* melt-quenched amorphous InGaZnO4 (quench rate 270 K/ps), Zn atom (bonded to 5 O; to 4 O without the defect; 3.61 Å from the defect) at an O vacancy (charge 0; the missing O was bonded to 2 In and 1 Ga; nearest metals Ga at 1.1 Å, In at 2.0 Å, In at 3.0 Å, Zn at 3.2 Å and In at 3.6 Å): HSE06 on r2SCAN geometries (remark: such values missed their lab check; a learned potential made the glass; includes a lasting rearrangement of the glass) ⁶⁷Zn C_Q 12.1 MHz